First-principles data

- Ni1 Ru1 Si2 Sr2 (P-4m2, No. 115): r2SCAN lattice parameter a 3.991 Å, c 9.058 Å, ρ 4.501 g/cc, mean NN distance 2.625 Å, average bond length from Ni to its 4 closest atoms 2.331 Å